DFT results

| Formula | System | Method | Remark | IR band intensity per simulation cell (electric field along the surface normal) [km/mol] |
|---|---|---|---|---|
| β-Si3N4(10-10) with NH2 and NH coverages of 4.5 and 4.5 nm⁻² | band of the free N-H stretch of hydrogen-bonded NH2 bonded to Hf and Si (one mode per cell) at the reacting site after the step N-H* + Hf(NMe2)4 → N-Hf(NMe2)3* + HNMe2, simulation cell of 1.3 nm² | GGA-PBEsol | not checked against measurements; the product may have lower forms | 0.4 |
| α-cristobalite SiO2(101) with 4.9 single silanols per nm² | band of the bend of OH bonded to Si (mixed with the Si-O stretch of OH bonded to Si; motion of the slab's own bonds; the 3rd highest in wavenumber of 3 such; 2 modes per cell) at the reacting site before the step Hf-O-H* + TiCl4 → Hf-O-TiCl3* + HCl (earlier: HfCl4 binds at O-H and loses Cl as HCl, then H2O replaces the grafted group's Cl with OH, releasing HCl (three times)), 1.6 nm² cell | GGA-PBEsol | not checked against measurements | 71 |
| otherwise H-passivated Si(001)-(2×1) surface | band of the antisymmetric Ge-H stretch of GeH3 bonded to Sn (2 modes per cell) at the reacting site after the step Ge2H6(g) → GeH3* + GeH3* (at the two atoms of one dimer (bare Si and bare Sn)), simulation cell of 2.4 nm² | rev-vdW-DF2 | not checked against measurements; the product may have lower forms | 12 |
| amorphous InGaZnO4 surface model (OH coverage = 6.9 nm⁻²) | band of the umbrella of CH3 bonded to Al (2 modes per cell) at the reacting site before the step O-H* + O-AlMe2* → (O)2AlMe* + CH4 (earlier: AlMe3 monomer binds at O-H and loses Me as CH4), simulation cell of 1.2 nm² | GGA-PBEsol | not checked against measurements; one small patch, and a learned potential made the glass | 8.5 |